First-principles data

## CuPt-ordered GaAs0.5P0.5, (01-15) surface
r2SCAN meta-GGA results
remark: may be polar
specific surface energy: 1.05 J m⁻²